r2SCAN+U run on K3LiCr2Cl9 (P-3m1) finished: magnetisation = 0.23 T
r2SCAN+U+rVV10 run on CrOBr2 (Immm, no. 71) finished: magnetisation = 0.29 T, spin polarisation at Fermi level = 100 %
r2SCAN+U run on CsCrSnF6 (Cm) finished: magnetisation = 0.21 T
r2SCAN+U run on Ga2V2O7 (C2/c, no. 15) finished: magnetisation = 0.18 T
r2SCAN run on Mn5GaS8 (F-43m, no. 216) finished: magnetisation = 0.53 T, spin polarisation at Fermi level = 99 %
r2SCAN+rVV10 run on SrCa2P (R-3m, no. 166) finished: magnetisation = 0.063 T, spin polarisation at Fermi level = -4 %
r2SCAN run on NaCr3V2Se8 (C2/m) finished: magnetisation = 0.51 T
r2SCAN run on PbGdF5 (C2/c, no. 15) finished: magnetisation = 0.81 T
r2SCAN+U run on NaNp2F8 (P-1, no. 2) finished: magnetisation = 0.53 T, spin polarisation at Fermi level = 100 %
r2SCAN+U run on Sr4Ta3VO12 (Im-3m, no. 229) finished: magnetisation = 0.090 T, spin polarisation at Fermi level = -100 %
r2SCAN run on ZrTaV4 (F-43m, no. 216) finished: magnetisation = 0.23 T, spin polarisation at Fermi level = -39 %
r2SCAN run on Y2Fe2In (Cmmm, no. 65) finished: magnetisation = 0.43 T, spin polarisation at Fermi level = -30 %